{"formula": "CoK₃F₆", "sg": "Fm3̄m", "xc": "DFT-PBEsol", "remark": "doubtful", "density of states N(E) averaged over approximately E_F ± 0.4 eV [states/eV per atom]": 0.435, "spin polarization near the Fermi level [%]": -79.95}